Simulation summary

Task: estimate the r²SCAN result for EuMnO2 [No. 123].
Answer: E_form -2.5 eV per atom

Task: estimate the r²SCAN result for Ba3CoFeO7 [No. 1].
Answer: E_form -2.2 eV per atom

Q: What does r²SCAN give for NaLiEr2Te4 [No. 166]?
A: The E_form is -1.5 eV per atom.

Q: What does PBE give for Ta3V2B3 [No. 193]?
A: The E_form is -0.5 eV per atom.